{"formula": "monoclinic ordered Ge0.25Si0.75O2", "sg": "C2", "xc": "PBEsol", "E_form [eV atom⁻¹]": -2.48}
{"formula": "tetragonal Cu2CrSnS4", "sg": "I-42m", "xc": "PBE", "remark": "without LO-TO splitting", "top zone-centre optical mode [cm⁻¹]": 360}